[r2SCAN+rVV10 and HSE06] K1 Mn1 Sb1 (P4/nmm): position of the strongest infrared absorption band = 173 cm^-1, highest infrared intensity among the vibrational modes = 214 km/mol, combined IR intensity of all vibrational modes = 316 km/mol, highest polar LO phonon frequency = 202 cm^-1